First-principles data

Calculations on Co1 S4 Ti1 V1 in Imma with r2SCAN yield a crystal density of 3.82 g/cc, a ΔE vs. competing phases of 18 meV atom⁻¹, an atomisation energy per atom of 4.88 eV/atom and a total DOS at the Fermi energy of 0.40 per eV per atom.
Calculations on As1 K1 Li6 S2 in R-3m with r2SCAN yield a crystal density of 2.18 g/cc, a ΔE vs. competing phases of 50 meV atom⁻¹ and an atomisation energy per atom of 3.07 eV/atom.
With PBE, we obtain for B2 Ce2 Co5 in R-3m a crystal density of 8.89 g/cc, a ΔE vs. competing phases of -11 meV atom⁻¹, an atomisation energy per atom of 5.59 eV/atom and a total DOS at the Fermi energy of 0.76 per eV per atom.
With r2SCAN, we obtain for O4 Th1 Ti1 in P2_1/c a crystal density of 7.56 g/cc, a ΔE vs. competing phases of 38 meV atom⁻¹ and an atomisation energy per atom of 7.37 eV/atom.